Calculated properties

[MACE-MPA-0 (machine-learned potential)] La5Ag3 [P4/mmm]: G_Hill = 15.86 GPa, VRH Young's modulus = 41.27 GPa, second-order elastic constant C11 = 54.52 GPa, second-order elastic constant C12 = 30.74 GPa, second-order elastic constant C13 = 25.93 GPa, second-order elastic constant C33 = 41.67 GPa
[r2SCAN] (112̄0)-oriented RhCu₃Al₆ surface [P3m1], 6.2 Å film: calculated band gap = 0.0 eV
[HSE06] aluminum antimonide (AlSb) [P4₂/mnm]: calculated band gap = 1.3 eV; vs experiment: AlSb (phase not stated): band gap 1.6 eV (indirect, conduction minimum near X)
[PET-OMat-S (machine-learned potential)] (112̄0)-oriented InNiO₃ surface [R3c], 10.4 Å film: surface energy γ = 1.1 J/m2
[r2SCAN] Pb2OClI [C2/m], N substituting for O, 1 in 6: total spin magnetic moment of the cell = 1 Bohr magnetons, highest spin moment of any atom = 0.730 Bohr magnetons
[LAK] (100)-oriented AgZn₂BO₄ surface [I4̄2m], 11.8 Å film: VBM depth below vacuum = 6.7 eV
[r²SCAN+D4] (010)-oriented K₂MgH₃F surface [Immm], 10.1 Å film: surface energy γ = 0.5 J/m2
[HSE06] V₂W₃CN₄ [P3m1], neutral N vacancy (site 4 of 4), 40-atom cell, from the pure elements (remark: doubtful: it includes the strain energy of another functional's geometry): formation energy E_f = 1.0 eV
[optB88-vdW] Ti5NbCo4 [P4/mmm]: magnetic moment per atom = 0.2 μ_B/atom
[HSE06] La₂Ir₃RhSi₄ [P4̄m2]: density of states N(E) averaged over approximately E_F ± 0.4 eV = 0.276 states/eV per atom
[HSE06] Y₃CuGeSe₇ [P6₃], substitutional Mn on the Cu site, 1 in 4: calculated largest energy gap near the Fermi level = 1.301 eV, calculated ε(lowest unoccupied) − ε(highest occupied) = 0.224 eV, total spin magnetic moment of the cell = 4 Bohr magnetons, highest spin moment of any atom = 4.457 Bohr magnetons
[PBEsol] (100)-oriented K₂PdS₂ surface [Pbam], 6.8 Å film: VBM depth below vacuum = 2.6 eV
[PET-OMat-S (machine-learned potential)] BaCa₂Mg₉ [C2/m], substitutional Sn on the Mg site (site 2 of 3), 1 in 27: ΔE_sub = -0.7 eV
[HSE06] La2PdGa10, (101) film, about 13 Å thick (on the ordered crystal's own axes), with Al for the outermost Ga: electron work function = 4.1 eV
[DD-r²SCANH] Zn₂Si₃O₈ [C2/m], neutral native Si interstitial, 39-atom cell: calculated largest energy gap near the Fermi level = 4.061 eV, calculated ε(lowest unoccupied) − ε(highest occupied) = 4.061 eV
[OFR2] L12 MnNi3 [Pm-3m]: magnetic moment per atom = 1.3 μ_B/atom; vs experiment: saturation moment per atom 1.1 μB (Cu3Au type, 0 K, ordered state)
[TPSS] TaNbWMo [F4̄3m]: density of states N(E) averaged over approximately E_F ± 0.4 eV = 0.742 states/eV per atom
[PBEsol] Sc3InS6 [R3], Sb substituting for S (site 2 of 2), 1 in 24: total spin magnetic moment of the cell = 1 Bohr magnetons, highest spin moment of any atom = 0.304 Bohr magnetons
[r2SCAN] (100)-oriented CaMgSb₂ surface [Pmmn], 8.7 Å film: calculated smallest valence-to-conduction band gap at the same k-point = 0.315 eV
[HISS] LaCuO3 [Pbcm], (100) surface, 8.0 Å film: calculated band gap = 2.7 eV
[HSE06] CuHg₂AlSe₄ [I4̄]: direction-averaged hole mass m_h (harmonic mean) = 0.229 m_e
[r2SCAN] Ca₂Ru₄B₂Sn₃Si [I4mm]: crystallographic density D_x = 6.994 g/cm³, average distance from each atom to its closest neighbor = 2.424 Å, a = 5.932 Å, lattice constant c = 12.01 Å, mean nearest-neighbour (NN) distance of silicon for a coordination number of 5 = 2.539 Å, mean nearest-neighbour (NN) distance of tin for a coordination number of 5 = 2.719 Å
[HSE06] In₃Ga₃As₄Sb₂ [Pm]: calculated largest energy gap near the Fermi level = 0.245 eV, calculated ε(lowest unoccupied) − ε(highest occupied) = 0.245 eV
[rVV10+U+SOC] EuAl2Ge2 [P-3m1], (11-20) surface, 8.4 Å film: magnetic moment per atom = 1.4 μ_B/atom
[optB86b-vdW] Zr₃Nb₂MoN₆ [P6̄m2], substitutional O on the N site (site 2 of 3), 4.17% O: density of states N(E) averaged over approximately E_F ± 0.4 eV = 0.439 states/eV per atom
[vdW-DF-cx] La2Te5 [P21/m]: density of states N(E) averaged over approximately E_F ± 0.4 eV = 0.248 states/eV per atom
[OFR2] SrMg2Pt [R3m]: density of states N(E) averaged over approximately E_F ± 0.4 eV = 0.575 states/eV per atom
[r2SCAN] (001)-oriented Au₅Zn₂ surface [C2/c], 11.0 Å film: surface energy γ = 0.9 J/m2
[GAM] ScTiCu4GaAl [P4/mmm], Pb substituting for Al, 1 in 4: density of states N(E) averaged over approximately E_F ± 0.4 eV = 0.346 states/eV per atom
[PBEsol] ScMo2Al4 [I4/mmm]: atomic volume = 16 Å³ per atom
[optB86b-vdW] HInO₂ [P2₁3], neutral H vacancy, 64-atom cell: total spin magnetic moment of the cell = 0.999 Bohr magnetons, highest spin moment of any atom = 0.452 Bohr magnetons
[BLYP] CaIrPtSi₂ [P4/nmm], neutral native Si interstitial, 30-atom cell: density of states N(E) averaged over approximately E_F ± 0.4 eV = 0.321 states/eV per atom